First-principles data

At the r²SCAN level, Y2Sc2InGa2N7 in Imm2 (+2% biaxial strain in the (010) plane) shows a hole mass (harmonic mean over directions) of 0.466 m_e, an energy relative to the unstrained cell of 10.72 meV/atom and a mean in-plane stress, positive in tension of 6.800 GPa. According to RPBE, tetragonal CsCuTiN2 in No. 115 has a hole mass (harmonic mean over directions) of 1.367 m_e. According to GGA-PBEsol, NbVO5 in Cm (at 16 GPa) has a hole mass (harmonic mean over directions) of 1.776 m_e. According to DFT-LDA, tetragonal Bi2OSBr2 in No. 115 (remark: doubtful) has a hole mass (harmonic mean over directions) of 0.716 m_e. According to DFT-LDA, Hf3TiO8 in P-42m (on the lattice of Hf3ZrO8) (remark: doubtful) has a hole mass (harmonic mean over directions) of 2.485 m_e. At the rev-vdW-DF2 level, InScO3 in P63/mmc (+1.5% biaxial strain in the (0001) plane) (remark: doubtful) shows a hole mass (harmonic mean over directions) of 0.649 m_e. According to GGA-PBE, tetragonal InPS4 in No. 82 (at a pressure of 1 GPa) has a hole mass (harmonic mean over directions) of 0.846 m_e. At the GGA-PBE level, rhombohedral InGaAl3As5 in No. 160 (+1.5% biaxial strain parallel to (0001)) (remark: doubtful: the gap is so narrow that the bands may be inverted) shows a hole mass (harmonic mean over directions) of 0.108 m_e.